{"formula": "amorphous Si0.5Ca0.29B0.21O1.31N0.2", "xc": "r2SCAN+rVV10", "remark": "a learned potential made the glass", "vL [km s⁻¹]": 6.05, "transverse sound speed cT [km s⁻¹]": 3.33}
{"formula": "amorphous Si0.38Ca0.35B0.27O1.12N0.26", "xc": "r2SCAN+rVV10", "remark": "a learned potential made the glass", "vL [km s⁻¹]": 6.13, "transverse sound speed cT [km s⁻¹]": 3.21}
{"formula": "amorphous (SiO2)0.742(Li2O)0.189(B2O3)0.069", "xc": "r2SCAN+rVV10", "remark": "a learned potential made the glass", "vL [km s⁻¹]": 5.81, "transverse sound speed cT [km s⁻¹]": 3.46}
{"formula": "amorphous (B2O3)0.523(La2O3)0.346(SiO2)0.131", "xc": "r2SCAN+rVV10", "remark": "a learned potential made the glass", "vL [km s⁻¹]": 4.68, "transverse sound speed cT [km s⁻¹]": 2.37}
{"formula": "amorphous Si0.86Ca0.08B0.06O1.05N0.56", "xc": "r2SCAN+rVV10", "remark": "a learned potential made the glass", "vL [km s⁻¹]": 7.24, "transverse sound speed cT [km s⁻¹]": 4.22}
{"formula": "amorphous Si0.81La0.1B0.09O0.32N1.06", "xc": "r2SCAN+rVV10", "remark": "a learned potential made the glass", "vL [km s⁻¹]": 7.78, "transverse sound speed cT [km s⁻¹]": 4.41}
{"formula": "amorphous Si0.74Mg0.18B0.08O1.41N0.25", "xc": "r2SCAN+rVV10", "remark": "a learned potential made the glass; the cells have voids", "vL [km s⁻¹]": 6.79, "transverse sound speed cT [km s⁻¹]": 3.91}
{"formula": "amorphous (Al2O3)0.22(SiO2)0.425(K2O)0.197(B2O3)0.157", "xc": "r2SCAN+rVV10", "remark": "a learned potential made the glass", "vL [km s⁻¹]": 4.87, "transverse sound speed cT [km s⁻¹]": 2.78}
{"formula": "amorphous Si48Al32B20 oxide", "xc": "r2SCAN+rVV10", "remark": "a learned potential made the glass", "vL [km s⁻¹]": 6.00, "transverse sound speed cT [km s⁻¹]": 3.53}
{"formula": "amorphous Si0.78Al0.14B0.08O1.52N0.25", "xc": "r2SCAN+rVV10", "remark": "a learned potential made the glass", "vL [km s⁻¹]": 6.48, "transverse sound speed cT [km s⁻¹]": 3.83}
{"formula": "amorphous Mg35Si30B27Al8 oxynitride with 20% N", "xc": "r2SCAN+rVV10", "remark": "a learned potential made the glass", "vL [km s⁻¹]": 6.83, "transverse sound speed cT [km s⁻¹]": 3.76}
{"formula": "non-crystalline Si–Al–Mg–B–O–N (25.2 at.% Si, 6.2 at.% Al, 5.4 at.% Mg, 4.5 at.% B, 32.3 at.% O and 26.4 at.% N)", "xc": "r2SCAN+rVV10", "remark": "a learned potential made the glass", "vL [km s⁻¹]": 8.03, "transverse sound speed cT [km s⁻¹]": 4.63}
{"formula": "amorphous (B2O3)0.389(SiO2)0.319(CaO)0.292", "xc": "r2SCAN+rVV10", "remark": "a learned potential made the glass; the cells have voids", "vL [km s⁻¹]": 5.38, "transverse sound speed cT [km s⁻¹]": 3.00}
{"formula": "amorphous (SiO2)0.659(B2O3)0.136(GeO2)0.205", "xc": "r2SCAN+rVV10", "remark": "a learned potential made the glass; the cells have voids", "vL [km s⁻¹]": 4.80, "transverse sound speed cT [km s⁻¹]": 2.86}
{"formula": "amorphous Si0.54B0.21Al0.16Y0.09O0.76N0.67", "xc": "r2SCAN+rVV10", "remark": "a learned potential made the glass", "vL [km s⁻¹]": 7.36, "transverse sound speed cT [km s⁻¹]": 4.09}
{"formula": "amorphous Si0.85B0.15O0.77N0.77", "xc": "r2SCAN+rVV10", "remark": "a learned potential made the glass", "vL [km s⁻¹]": 8.37, "transverse sound speed cT [km s⁻¹]": 4.80}
{"formula": "amorphous Si0.76B0.24O0.33N1.04", "xc": "r2SCAN+rVV10", "remark": "a learned potential made the glass", "vL [km s⁻¹]": 9.28, "transverse sound speed cT [km s⁻¹]": 5.34}
{"formula": "amorphous Si63Al28B9 oxynitride with 37% N", "xc": "r2SCAN+rVV10", "remark": "a learned potential made the glass", "vL [km s⁻¹]": 7.84, "transverse sound speed cT [km s⁻¹]": 4.47}
{"formula": "amorphous Si0.77B0.23O0.75N0.75", "xc": "r2SCAN+rVV10", "remark": "a learned potential made the glass", "vL [km s⁻¹]": 8.04, "transverse sound speed cT [km s⁻¹]": 4.60}
{"formula": "amorphous Si0.57B0.31Al0.12O0.6N0.79", "xc": "r2SCAN+rVV10", "remark": "a learned potential made the glass", "vL [km s⁻¹]": 8.49, "transverse sound speed cT [km s⁻¹]": 4.86}
{"formula": "amorphous Si0.56Al0.24B0.2O0.73N0.7", "xc": "r2SCAN+rVV10", "remark": "a learned potential made the glass", "vL [km s⁻¹]": 7.91, "transverse sound speed cT [km s⁻¹]": 4.55}
{"formula": "amorphous B0.45Si0.32Zr0.23O1.29N0.32", "xc": "r2SCAN+rVV10", "remark": "a learned potential made the glass", "vL [km s⁻¹]": 5.64, "transverse sound speed cT [km s⁻¹]": 3.07}
{"formula": "amorphous Si38Ba35B27 oxynitride with 19% N", "xc": "r2SCAN+rVV10", "remark": "a learned potential made the glass", "vL [km s⁻¹]": 4.35, "transverse sound speed cT [km s⁻¹]": 2.20}
{"formula": "amorphous (B2O3)0.209(SiO2)0.392(CaO)0.342(Al2O3)0.057", "xc": "r2SCAN+rVV10", "remark": "a learned potential made the glass", "vL [km s⁻¹]": 5.63, "transverse sound speed cT [km s⁻¹]": 3.16}